compound & symmetry & functional & remark & elastic stiffness coefficient c33 [GPa] & elastic stiffness coefficient c44 [GPa] & elastic stiffness coefficient c66 [GPa] & experimental value \\
\hline
AlN (aluminum nitride) & - & r2SCAN & - & 384 & 123 & 135 & C33 390 GPa (wurtzite, 300 K), C44 118 GPa, C66 131 GPa (single crystal, ultrasonic pulse-echo) \\
B1 CaTe & - & revPBE+D3 & - & 105 & 18.6 & 18.6 & - \\
FeOCl & #59 & LDA & - & 39.9 & 15.2 & 34.1 & - \\
cubic RbBH4 & #216 & PBEsol & - & 34.1 & 5.6 & 5.6 & - \\
Be2C & Fm-3m & revTPSS & - & 566 & 206 & 206 & - \\
LaFe4Sb12 (lanthanum iron antimonide) & #204 & PBE0 & perhaps far from converged in the k-mesh & 134 & 44.1 & 44.1 & - \\
zinc-blende ZnS & #216 & revTPSS & - & 97.5 & 44.4 & 44.4 & C44 44.3 GPa (zincblende, single crystal, 298 K) \\
MnWO4 (manganese tungsten oxide) & #13 & revTPSS & - & 263 & 65.9 & 43.2 & - \\